Simulation summary

La$_5$Zn$_2$In$_5$ (C2/m); r2SCAN; volume-normalized absorption cross section of a small nanosphere in water (400–700 nm) 16 μm²/μm³; volume-normalized absorption cross section of a small nanosphere in water (700–1350 nm) 4.2 μm²/μm³
Ba$_2$B$_2$O$_5$ (P2$_1$/c); r2SCAN; hole effective mass perpendicular to the ab plane 6.5 m₀; hole effective mass along the b axis 14 m₀; hole effective mass along a 16 m₀
TlCrVCl$_6$ (P$\bar{3}$1c); r2SCAN+U+rVV10; mean atomic spin moment of chromium including its induced spin density 3 Bohr magnetons; mean atomic spin moment of vanadium including its induced spin density 3 Bohr magnetons
Sc$_2$Mg$_2$PdPt$_2$Zn (P$\bar{4}$m2); r2SCAN; C11 183 GPa; C12 60.8 GPa; C13 102 GPa; C33 142 GPa; C44 62.2 GPa; C66 21.2 GPa
HfZnAl (P$\bar{6}$m2); r2SCAN; avg. Bader charge (Hf) 1.17 e; avg. Bader charge (Zn) -1.51 e; avg. Bader charge (Al) 0.34 e
KNa$_2$FeH$_6$ (P$\bar{1}$); r2SCAN shifted to the HSE06 gap; lowest photon energy with direct absorption coefficient α$_{dir}$ ≥ 1 μm⁻¹ 3.64 eV; theoretical blueshift of the absorption onset from the bandgap 0.14 eV; lowest photon energy with direct absorption coefficient α$_{dir}$ ≥ 10 μm⁻¹ 5.62 eV; direct absorption coefficient at 589 nm 0.00 per μm; ideal solar cell efficiency η (thickness L = 0.5 μm, direct absorption) 0.6 %
Ca2PdIn (R3m); r2SCAN+rVV10; volume-normalized absorption cross section of a small nanosphere in water (400–700 nm) 30 μm²/μm³; volume-normalized absorption cross section of a small nanosphere in water (700–1350 nm) 7.9 μm²/μm³
Ti$_6$ZnSn (P$\bar{6}$m2); r2SCAN; modulus of the Ti atomic spin moment with SO coupling 0.39 Bohr magnetons; net spin moment with SOC 0.08 μB per formula unit
Ca$_2$Pd$_3$Sb (R$\bar{3}$m); r2SCAN; Pd 4d electron count per atom (filled states) 9.5; band center ε_4d − E$_F$ of occupied Pd states -3.20 eV; Sb 5s electron count per atom (filled states) 1.6; band center ε_5s − E$_F$ of occupied Sb states -10.31 eV; Sb 5p electron count per atom (filled states) 3.9; band center ε_5p − E$_F$ of occupied Sb states -3.99 eV
Na$_3$La$_2$AcSe$_6$ (C2/m); r2SCAN + spin-orbit coupling; valence-band spin splitting 0.00 meV; spin-splitting parameter α of the valence band 0.00 eV Å; conduction band spin-splitting energy 0.00 meV; spin-splitting parameter α of the conduction band 0.00 eV Å
Zr$_2$AgC (Cmcm); r2SCAN (remark: metallic, and in good metals electrons carry most of the heat); B/G 2.29; longitudinal sound velocity v$_L$ 5.38 km s⁻¹; shear wave velocity 2.82 km s⁻¹; mean sound velocity v$_m$ 3.16 km s⁻¹; Θ$_D$ 367 K; lower limit of lattice thermal conductivity 0.93 W/(m·K)
Ca$_3$MoN$_3$ (P6$_3$/m); HSE06; theoretical band gap in one spin channel 2.38 eV